Computed values

* Al2PAs(110) surface (I-42d), d_slab = 7.9 Å: HISS (remark: doubtful: it includes the strain energy of another functional's geometry) surface energy per unit area 0.97 J/m²
* MgZr2N3(001) surface (Pnma), d_slab = 9.5 Å: DFT-PBEsol surface energy per unit area 2.57 J/m²
* SrMgAl4 (P6/mmm), (10-10) surface, 4.0 Å film: PET-OMat-S (machine-learned potential) surface energy per unit area 0.88 J/m²
* Sc4Pd2Ag(0001) surface (R-3m), d_slab = 22.2 Å: r2SCAN+rVV10 surface energy per unit area 1.24 J/m²
* CuI2Br(110) surface (P21/m), d_slab = 11.2 Å: DFT (r2SCAN) surface energy per unit area 0.14 J/m²
* KAuSe(100) surface (Cmcm), d_slab = 9.7 Å: DFT (LDA) (remark: doubtful: it includes the strain energy of another functional's geometry) surface energy per unit area 0.25 J/m²
* Sc2SiS (R-3m), (11-20) surface, 3.7 Å film: DFT-PBEsol surface energy per unit area 1.31 J/m²
* Zr2Ta2MoC5 (Imm2), (010) surface, 4.5 Å film: HISS (remark: doubtful: it includes the strain energy of another functional's geometry) surface energy per unit area 1.73 J/m²